ωB97M-V//ωB97X-D3(BJ) run on gaseous Ru(NH2)3⁺, singlet, cation of: triamidoruthenium (remark: a ground state's spin is unsure) finished: electronic energy of the triplet state with respect to the singlet state = 0.05 eV
r2SCAN+rVV10 run on initially bare α-quartz SiO2(0001), closed by siloxane bridges, after adsorbing 2.8 HCl per nm², 1.44 nm² cell (remark: a rebuilt layer, which a real surface needn't reach) finished: avg. Bader partial charge prior to modification, surface O binding 1 added H = -1.68 e, average Bader charge on surface O atoms with 1 added H, after surface modification = -1.49 e, average initial length of the O–Si back bonds left unbroken by the modification, for surface O atoms that bond to 1 added H = 1.622 Å, mean O–Si back-bond length after modification, intact back bonds of surface O bonded to 1 added H = 1.611 Å
r2SCAN ΔSCF on r2SCAN+rVV10 geometries run on (2×2)-O_hcp/Ru(0001) at θ_O = 0.25, surface Ru atom (bonded to 9 Ru, and to C of the adsorbate; 1.1 Å below the adsorbate-free surface's top heavy atom) beside reacted Cr(CO)6 (split into C5CrO5 (on Ru) and CO (on Ru)), coverage 0.99 per nm² (remark: its lab check passed, but had no case like this; other products may be lower) finished: Ru 3d5/2 core-level binding energy relative to EF (calibrated against one experimental peak) = 279.80 eV, Ru 3d5/2 BE shift from the substrate signal = -0.19 eV, ΔBE_initial(Ru 3d5/2) vs. substrate peak = -0.34 eV, final-state term of ΔEB(Ru 3d5/2) relative to the substrate peak = 0.15 eV
ωB97X-D3(BJ) run on the gas-phase abstraction Cu(acac)2 + OH → Cu(CH3C(O)CHC(CH2)O)(acac) + H2O, acac: acetylacetonate finished: entropy of reaction at 298 K and 1 bar = 16.8 J/(mol K), zero-point energy correction to the reaction enthalpy = -1.3 kJ/mol
r2SCAN with HSE06 band edges run on zinc-blende AlAs (F-43m), interstitial Mg, in the growth that favours it most, with chemical potentials relative to the elements of -0.49 eV for Mg (remark: a lower state may be missing; the guest may have taken a host atom's site; not checked against measurements) finished: formation energy at the VBM for charge state 0 = 3.05 eV
PBE0-D3(BJ)//ωB97X-D3(BJ) run on gaseous Rh(C2H5)Cl2 (remark: a ground state's spin is unsure) finished: ΔEST (triplet minus singlet) = 0.8 kJ/mol
transition-state theory on rev-vdW-DF2//r2SCAN+rVV10 run on Si(100)-(2×1), with one F on each dimer atom, etch step (*Si)2(*SiF)SnF + HF(g) → (*Si)2SnF2 + *SiHF (HF breaking the Sn-Si dimer bond; Sn in place of the reacting Si atom), 1.18 nm² cell (remark: r2SCAN+rVV10 missed its lab check on barriers) finished: log10(r/s⁻¹) for barrier crossing per vacant site from the gas at 1 Torr and 25 °C = -9.3, log10(r/s⁻¹) for barrier crossing per vacant site from the gas at 1 Torr and 250 °C = -4.1, log10(r/s⁻¹) for barrier crossing per vacant site from the gas at 1 Torr and 600 °C = -1.3, log₁₀[k(25 °C)/s⁻¹] for reaction from the adsorbed complex = -3.6, log₁₀[k(250 °C)/s⁻¹] for reaction from the adsorbed complex = 3.3
r2SCAN+rVV10//rev-vdW-DF2 run on SiCl2N(C(CH3)(NCH3))(CH3) adsorbed on Sc/Si-terminated ScSi(010) (axes c < a < b) (remark: the same calculation in rev-vdW-DF2 missed its lab check) finished: formation energy, gas references CH₄, NH₃, SiH₄, HCl and H₂ = 0.11 eV
HSE06 (partly with r2SCAN force constants) + T-matrix and Boltzmann transport run on α-Ge, substitutional Cu, charge -3, no free-carrier scattering, 1e20 defects/cm³, 300 K, relaxation-time approximation (remark: the same calculation in r2SCAN missed its lab check on dopants that give free carriers; from a small supercell, whose images affect the defect strongly) finished: phonon frequency at 50% cumulative lattice thermal conductivity = 1.1 THz, phonon mean-free-path threshold below which 50% of heat conduction occurs = 610 nm
HSE06 run on H_i near the SiO₂/GaN interfaces (polar faces of GaN), 0.1 Å into the amorphous SiO2 from interface 2, the N face, (000-1), of GaN against SiO2, bonded to 1 N at charge +1, bonded to 1 Si at charge -1, Fermi level at the VBM of GaN, against H2 molecules (remark: one site in one model; the H stays a proton, with its electrons on the stack's own atoms; not checked against measurements) finished: defect formation energy in charge state 0 = 1.35 eV
RPBE on rescaled PBEsol geometries run on hexagonal Co (P6₃/mmc, no. 194), freestanding NW (wire axis ∥ [2-1-10], D = 0.61 nm), 7 atoms per repeat finished: electronic density of states at the Fermi energy, N(EF) = 1.45 states/(eV atom)
HSE06 run on beta-Si3N4 (P63/m), Si on N's site next to a vacancy of N, on the N site with 3 Si neighbours at a mean 1.73 Å and the N site with 3 Si neighbours at a mean 1.74 Å, net spin 0 μB at charge 0 and 1 μB at charge -1, in a metastable form at charge -1 (remark: one charge is never the lowest (negative U); such values missed their lab check) finished: Franck–Condon shift dFC in charge state 0, from the geometry of charge state -1 = 0.75 eV, dimensionless Huang–Rhys coupling constant S for the defect relaxing in charge state 0 from its charge -1 geometry = 15, ħω_eff, charge state q = 0, along the 0/-1 configuration coordinate = 41 meV, Franck–Condon shift dFC in charge state -1, from the geometry of charge state 0 = 0.74 eV, dimensionless Huang–Rhys coupling constant S for the defect relaxing in charge state -1 from its charge 0 geometry = 15, ħω_eff, charge state q = -1, along the 0/-1 configuration coordinate = 41 meV
HSE06 on r2SCAN+rVV10 geometries run on Al substituting for Hf at the 180° domain wall on (110) in ferroelectric orthorhombic (Pca2_1) HfO₂, with the tetragonal pattern reversed and the polar layers in register, charge -1, defect at (0, 0, 0) of the non-polar parent's cell, one defect per 73 Å² of wall (remark: not checked against measurements; uncorrected for its images' field, which can attract the wall) finished: defect binding energy at the domain wall, where positive values favour binding = 0.121 eV, absolute energy difference between the two domains = 0.000 eV
ωB97M-V//PBE0-D3(BJ) run on gas-phase reaction SeBr2 + H2O → SeBr(OH) + HBr (remark: not checked against measurements; the barrier from the reactants' complex may be much higher) finished: Δ‡H (one step, 298 K, from separated reactants) = 96.0 kJ/mol, Gibbs free energy of activation at 298 K and 1 bar (one step, relative to separated reactants) = 139 kJ/mol, Gibbs free energy of activation at 500 K and 1 bar (one step, relative to separated reactants) = 170 kJ/mol, Gibbs free energy of activation at 700 K and 1 bar (one step, relative to separated reactants) = 200 kJ/mol
one-shot HSE06 on r2SCAN+rVV10 orbitals and geometries run on Pca2_1 Hf₀.₅Zr₀.₅O₂ (010) slab in vacuum (6 cation layers), polar axis c, Hf and Zr in alternate planes, with 2 × (O replaced by NH) on each face per 27 Å² cell (remark: not checked against measurements; sensitive to the arrangement of H; the k-mesh can miss a band edge) finished: electron affinity from the bulk CBM, averaged over both surfaces = 1.17 eV
harmonic transition-state theory on RPBE//rev-vdW-DF2 run on dissociation of adsorbed Rh(CH₂CHCHCH) into Rh* and CH₂CHCHCH* on Rh(111) finished: decadic logarithm of the forward rate coefficient in s⁻¹ at 200 °C = 6.8, decadic logarithm of the forward rate coefficient in s⁻¹ at 300 °C = 7.9, decadic logarithm of the forward rate coefficient in s⁻¹ at 400 °C = 8.6, log10 of the site-normalized backward rate constant in s⁻¹ at unit coverages, 300 °C = 9.7
r2SCAN+rVV10 run on chlorinated rutile TiO₂(110) surface with 2.6 terminal and 2.6 bridging Cl atoms per nm², etch step *TiCl2 + HCl(g) → *TiCl2-Cl + H (on 1 O) (HCl splitting its H-Cl bond), at a site where one Ti atom starts bonded to O at 1.83, O at 1.84, O at 1.96, O at 2.01, Cl at 2.47, Cl at 2.50 Å, 1.15 nm² cell (remark: includes the strain of a crowded layer; other bonds change too; sensitive to the slab's thickness; the product isn't quite the equation's) finished: zero-point correction to ΔEr, infinitely separated reactants to product = 0.18 eV
r2SCAN + T-matrix and Boltzmann transport run on α-Al₂O₃, Cr substituting for Al, neutral, 3 unpaired electrons, averaged over directions (remark: this method missed its lab check; leaves out scattering by the defect's spin or reorientation) finished: κL at 300 K with 1 × 10¹⁷ defects/cm³ = 39.5 W/m·K, lattice component of the thermal conductivity at 300 K with 1 × 10¹⁸ defects per cm³ = 39.5 W/m·K, κL at 300 K with 1 × 10¹⁹ defects/cm³ = 39.3 W/m·K, κph (T = 300 K, N_def = 1 × 10²⁰ cm⁻³) = 37.2 W/m·K, phononic thermal conductivity at 300 K with 1 × 10²¹ defects per cubic centimetre = 27.7 W/m·K
ωB97M-V/SMD//B3LYP-D4 run on aqueous cleavage of the Si-O bond of Si(CH3)(OCH3)(CH2OC(O)(C(CH3)(=CH2)))-OCH3 by OH⁻, 3 further explicit waters, etchant at 1 mol/L, associative path (remark: this method missed its lab check) finished: electronic energy of the pre-reaction complex with respect to the separated reactants = -38.0 kJ/mol, electronic energy of the first transition state (Si-O bond formation) relative to the separated reactants = -14.4 kJ/mol, relative electronic energy of the adduct intermediate (separated reactants set to zero) = -59.7 kJ/mol, electronic energy of the second transition state (Si–O bond breaking) with respect to the isolated reactants = -31.1 kJ/mol, relative electronic energy of the product complex (separated reactants set to zero) = -85.3 kJ/mol
RPBE ΔSCF on r2SCAN+rVV10 geometries run on bare Ir(111), C atom (in C10H8Ru; bonded to H, 2 C and Ru; C-C 1.42 to 1.45 Å, C-Ru 2.21 Å; one of 4 alike) of reacted RuCp2 (split into C10H8Ru (on Ir) and 2 × H (on Ir)), coverage 0.98 per nm² (remark: not checked against measurements; other products may be lower) finished: C 1s XPS chemical shift vs. C bonded to H, 2 C and Ru in RuCp2 vapor with the work function of the adsorbate-free surface added = -0.27 eV
ωB97X-D3(BJ) run on gaseous MoO2Cl(NMe2)⁺, doublet, cation of: chloro(dimethylamido)dioxomolybdenum finished: q_Hirshfeld(Mo) = 0.99 e, q_Hirshfeld per O atom = -0.25 e, q_Hirshfeld(Cl) = -0.06 e, NMe₂ fragment Hirshfeld charge = 0.56 e, Hirshfeld spin population on the Mo atom = -0.01, spin population (Hirshfeld) of each oxygen atom = 0.02
r²SCAN run on an extra C atom in amorphous TiSi, in one cell, at the highest saddle of the easiest endless path, with nearby atoms Si 1.89, Ti 1.99, Ti 2.00, Ti 2.08 Å away (remark: a learned potential made the glass; no mode is imaginary here, as the unstable one also moves the host) finished: lowest of the three normal-mode frequencies of carbon in a rigid host = 19 cm-1, median of the three carbon vibration frequencies in the frozen-host approximation = 589 cm-1, C vib. freq. (highest of 3, fixed host) = 646 cm-1
HSE06 on r2SCAN geometries run on In-Ga-Zn oxide (amorphous, 2:2:1 metal atomic ratio), O atom (bonded to 1 In and 2 Ga; to 2 In and 2 Ga without the defect; 1.64 Å from the defect) at interstitial H (charge -1; as a hydroxyl; nearest metals Zn at 2.4 Å, Ga at 2.5 Å, In at 2.5 Å, In at 3.0 Å and Ga at 3.2 Å) (remark: such values missed their lab check; a learned potential made the glass; it may ionize in a larger cell; metals trap two of the electrons, and in HSE06 such forms are almost never as stable as charge +1; the sign means little, as η is near 1) finished: ¹⁷O QCC (C_Q) = 4.16 MHz
LAK run on ZrP (Fm-3m) (remark: not checked against measurements) finished: SF, summed over both spins = 32.1 Å⁻², ⟨vF⟩ = 8.84 ×10⁵ m/s, electronic density of states at the Fermi energy, N(EF) = 0.447 states/(eV atom)